Computed values

crystal; space group; case; theory; DOS within ~0.2 eV of EF [states/eV per atom]; degree of spin polarisation around EF [%]; largest local magnetic moment (spin contribution) [μ_B]; strain energy [meV/atom]; mean in-plane stress (negative in compression) [GPa]
CrPTe3; C2/m; -1% isotropic strain within the (001) plane; rev-vdW-DF2; 0.361; -3.20; 2.802; 1.619; -0.993